Simulation summary

Calculations on AuPd2Ca in P4/mmm, no. 123 with DFT-r2SCAN yield a principal component of the electric field gradient at the calcium site of 0.23 ×10²¹ V/m², a Ca quadrupolar asymmetry parameter η_Q of 0.00, a size of the Ca NMR quadrupolar coupling C_Q of 0.226 MHz, a highest NQR transition frequency for Ca of 0.049 MHz, a principal component of the electric field gradient at the palladium site of -8.88 ×10²¹ V/m² and a Pd quadrupolar asymmetry parameter η_Q of 0.02.

With DFT-r2SCAN, we obtain for Ir6LaSi4 in P-6m2, no. 187 a principal component of the electric field gradient at the lanthanum site of -8.99 ×10²¹ V/m², a La quadrupolar asymmetry parameter η_Q of 0.00, a size of the La NMR quadrupolar coupling C_Q of 44.8 MHz and a highest NQR transition frequency for La of 9.60 MHz.

With DFT-r2SCAN, we obtain for Be2CuNi3 in P4/mmm, no. 123 a principal component of the electric field gradient at the copper site of 0.36 ×10²¹ V/m², a Cu quadrupolar asymmetry parameter η_Q of 0.00, a size of the Cu NMR quadrupolar coupling C_Q of 1.92 MHz, a highest NQR transition frequency for Cu of 0.959 MHz and a principal component of the electric field gradient at the beryllium site of 0.00 ×10²¹ V/m².

Calculations on LaB2C in Pbam, no. 55 with DFT-r2SCAN yield a principal component of the electric field gradient at the lanthanum site of -15.2 ×10²¹ V/m², a La quadrupolar asymmetry parameter η_Q of 0.54, a size of the La NMR quadrupolar coupling C_Q of 75.7 MHz, a highest NQR transition frequency for La of 15.7 MHz, a principal component of the electric field gradient at the carbon site of 1.14 ×10²¹ V/m² and a C quadrupolar asymmetry parameter η_Q of 0.78.

Calculations on RbKF3 in Imma with DFT-r2SCAN yield a principal component of the electric field gradient at the rubidium site of 5.46 ×10²¹ V/m², a Rb quadrupolar asymmetry parameter η_Q of 0.93, a size of the Rb NMR quadrupolar coupling C_Q of 17.6 MHz, a highest NQR transition frequency for Rb of 10.0 MHz, a principal component of the electric field gradient at the potassium site of 1.08 ×10²¹ V/m² and a K quadrupolar asymmetry parameter η_Q of 0.78.

With r2SCAN+rVV10, we obtain for C11H8IN3O in P-1, no. 2 a principal component of the electric field gradient at the oxygen site of -15.4 ×10²¹ V/m², an O quadrupolar asymmetry parameter η_Q of 0.18, a size of the O NMR quadrupolar coupling C_Q of 9.54 MHz, a highest NQR transition frequency for O of 2.84 MHz, a principal component of the electric field gradient at the iodine site of 107 ×10²¹ V/m² and an I quadrupolar asymmetry parameter η_Q of 0.04.

Calculations on Na2CsI3 in Immm, no. 71 with r2SCAN+rVV10 yield a principal component of the electric field gradient at the cesium site of -0.75 ×10²¹ V/m², a Cs quadrupolar asymmetry parameter η_Q of 0.78, a size of the Cs NMR quadrupolar coupling C_Q of 0.063 MHz, a highest NQR transition frequency for Cs of 0.013 MHz, a principal component of the electric field gradient at the sodium site of 0.35 ×10²¹ V/m² and a Na quadrupolar asymmetry parameter η_Q of 0.65.

With DFT-r2SCAN, we obtain for Ga7CuCa2 in P-4m2, no. 115 a principal component of the electric field gradient at the calcium site of -0.93 ×10²¹ V/m², a Ca quadrupolar asymmetry parameter η_Q of 0.98, a size of the Ca NMR quadrupolar coupling C_Q of 0.916 MHz, a highest NQR transition frequency for Ca of 0.176 MHz, a principal component of the electric field gradient at the copper site of -2.24 ×10²¹ V/m² and a Cu quadrupolar asymmetry parameter η_Q of 0.00.

With DFT-r2SCAN, we obtain for Co3MnZrSc in R3m, no. 160 a principal component of the electric field gradient at the scandium site of 0.67 ×10²¹ V/m², a Sc quadrupolar asymmetry parameter η_Q of 0.00, a size of the Sc NMR quadrupolar coupling C_Q of 3.56 MHz, a highest NQR transition frequency for Sc of 0.763 MHz, a principal component of the electric field gradient at the zirconium site of 2.33 ×10²¹ V/m² and a Zr quadrupolar asymmetry parameter η_Q of 0.00.

Calculations on RbFr3Te2O8 in P-3m1, no. 164 with DFT-r2SCAN yield a principal component of the electric field gradient at the rubidium site of -2.51 ×10²¹ V/m², a Rb quadrupolar asymmetry parameter η_Q of 0.00, a size of the Rb NMR quadrupolar coupling C_Q of 8.09 MHz, a highest NQR transition frequency for Rb of 4.04 MHz, a principal component of the electric field gradient at the tellurium site of -3.55 ×10²¹ V/m² and a Te quadrupolar asymmetry parameter η_Q of 0.00.

With r2SCAN+rVV10, we obtain for CuCsS4 in P212121, no. 19 a principal component of the electric field gradient at the cesium site of -5.17 ×10²¹ V/m², a Cs quadrupolar asymmetry parameter η_Q of 0.78, a size of the Cs NMR quadrupolar coupling C_Q of 0.428 MHz, a highest NQR transition frequency for Cs of 0.086 MHz, a principal component of the electric field gradient at the copper site of -2.75 ×10²¹ V/m² and a Cu quadrupolar asymmetry parameter η_Q of 0.53.

Calculations on Pd2YSi in Pnma, no. 62 with DFT-r2SCAN yield a principal component of the electric field gradient at the yttrium site of 4.39 ×10²¹ V/m², an Y quadrupolar asymmetry parameter η_Q of 0.68, a principal component of the electric field gradient at the palladium site of -6.33 ×10²¹ V/m², a Pd quadrupolar asymmetry parameter η_Q of 0.64, a size of the Pd NMR quadrupolar coupling C_Q of 101 MHz and a highest NQR transition frequency for Pd of 28.4 MHz.

Calculations on Sc2Cr2O7 in C2/m with r2SCAN+U yield a principal component of the electric field gradient at the scandium site of -2.35 ×10²¹ V/m², a Sc quadrupolar asymmetry parameter η_Q of 0.77, a size of the Sc NMR quadrupolar coupling C_Q of 12.5 MHz, a highest NQR transition frequency for Sc of 2.51 MHz, a principal component of the electric field gradient at the chromium site of -6.30 ×10²¹ V/m² and a Cr quadrupolar asymmetry parameter η_Q of 0.06.

With DFT-r2SCAN, we obtain for Rh2FeTa in P4/mmm, no. 123 a principal component of the electric field gradient at the tantalum site of -0.19 ×10²¹ V/m², a Ta quadrupolar asymmetry parameter η_Q of 0.00, a size of the Ta NMR quadrupolar coupling C_Q of 14.9 MHz, a highest NQR transition frequency for Ta of 3.18 MHz, a principal component of the electric field gradient at the iron site of 6.54 ×10²¹ V/m² and a Fe quadrupolar asymmetry parameter η_Q of 0.00.

Calculations on MgPbCaCl6 in P-31c, no. 163 with r2SCAN+rVV10 yield a principal component of the electric field gradient at the magnesium site of -0.013 ×10²¹ V/m², a Mg quadrupolar asymmetry parameter η_Q of 0.00, a size of the Mg NMR quadrupolar coupling C_Q of 0.060 MHz, a highest NQR transition frequency for Mg of 0.018 MHz, a principal component of the electric field gradient at the chlorine site of 6.40 ×10²¹ V/m² and a Cl quadrupolar asymmetry parameter η_Q of 0.97.

Calculations on CuYbPbSe3 in Cmcm, no. 63 with DFT-r2SCAN yield a principal component of the electric field gradient at the lead site of -9.06 ×10²¹ V/m², a Pb quadrupolar asymmetry parameter η_Q of 0.07, a principal component of the electric field gradient at the copper site of -1.59 ×10²¹ V/m², a Cu quadrupolar asymmetry parameter η_Q of 0.44, a size of the Cu NMR quadrupolar coupling C_Q of 8.45 MHz and a highest NQR transition frequency for Cu of 4.36 MHz.

With DFT-r2SCAN, we obtain for Au4GaSnSb2 in I4/mmm a principal component of the electric field gradient at the antimony site of 3.64 ×10²¹ V/m², a Sb quadrupolar asymmetry parameter η_Q of 0.00, a size of the Sb NMR quadrupolar coupling C_Q of 47.9 MHz and a highest NQR transition frequency for Sb of 14.4 MHz.

With DFT-r2SCAN, we obtain for Ga3Ru2Li in Cmmm, no. 65 a principal component of the electric field gradient at the lithium site of 0.27 ×10²¹ V/m², a Li quadrupolar asymmetry parameter η_Q of 0.11, a size of the Li NMR quadrupolar coupling C_Q of 0.265 MHz, a highest NQR transition frequency for Li of 0.133 MHz, a principal component of the electric field gradient at the ruthenium site of -1.71 ×10²¹ V/m² and a Ru quadrupolar asymmetry parameter η_Q of 0.09.

Calculations on C13H15NO5 in P-1 with r2SCAN+rVV10 yield a principal component of the electric field gradient at the nitrogen site of 3.09 ×10²¹ V/m², a N quadrupolar asymmetry parameter η_Q of 0.62, a size of the N NMR quadrupolar coupling C_Q of 1.53 MHz and a highest NQR transition frequency for N of 1.38 MHz.

With DFT-r2SCAN, we obtain for NbRhPt4 in C2/m a principal component of the electric field gradient at the niobium site of 3.94 ×10²¹ V/m², a Nb quadrupolar asymmetry parameter η_Q of 0.42, a size of the Nb NMR quadrupolar coupling C_Q of 30.5 MHz, a highest NQR transition frequency for Nb of 5.01 MHz, a principal component of the electric field gradient at the rhodium site of 3.23 ×10²¹ V/m² and a Rh quadrupolar asymmetry parameter η_Q of 0.13.

With DFT-r2SCAN, we obtain for CuPtBaSb2 in P4/nmm, no. 129 a principal component of the electric field gradient at the barium site of 4.27 ×10²¹ V/m², a Ba quadrupolar asymmetry parameter η_Q of 0.00, a size of the Ba NMR quadrupolar coupling C_Q of 24.4 MHz, a highest NQR transition frequency for Ba of 12.2 MHz, a principal component of the electric field gradient at the copper site of -0.39 ×10²¹ V/m² and a Cu quadrupolar asymmetry parameter η_Q of 0.00.

With r2SCAN+rVV10, we obtain for Rb2ScGaI6 in R-3 a principal component of the electric field gradient at the rubidium site of 1.72 ×10²¹ V/m², a Rb quadrupolar asymmetry parameter η_Q of 0.00, a size of the Rb NMR quadrupolar coupling C_Q of 5.55 MHz, a highest NQR transition frequency for Rb of 2.77 MHz, a principal component of the electric field gradient at the scandium site of 0.27 ×10²¹ V/m² and a Sc quadrupolar asymmetry parameter η_Q of 0.00.

Calculations on BiSnIn2 in Pmmn, no. 59 with r2SCAN+rVV10 yield a principal component of the electric field gradient at the tin site of -11.7 ×10²¹ V/m², a Sn quadrupolar asymmetry parameter η_Q of 0.34, a principal component of the electric field gradient at the bismuth site of -23.7 ×10²¹ V/m², a Bi quadrupolar asymmetry parameter η_Q of 0.86, a size of the Bi NMR quadrupolar coupling C_Q of 242 MHz and a highest NQR transition frequency for Bi of 37.9 MHz.

With DFT-r2SCAN, we obtain for PtCaP in I41md, no. 109 a principal component of the electric field gradient at the calcium site of -0.23 ×10²¹ V/m², a Ca quadrupolar asymmetry parameter η_Q of 0.18, a size of the Ca NMR quadrupolar coupling C_Q of 0.226 MHz, a highest NQR transition frequency for Ca of 0.048 MHz, a principal component of the electric field gradient at the phosphorus site of -1.98 ×10²¹ V/m² and a P quadrupolar asymmetry parameter η_Q of 0.39.